- Na2MgSbBr in P4/nmm, #129, point defect Va_Na: a hydrogen-like model (on r²SCAN's band mass) (remark: a hydrogen-like estimate) energy of the defect's acceptor level (E_VBM = 0) 0.03 eV, deepest defect transition level, from the nearer of the VBM and CBM 0.03 eV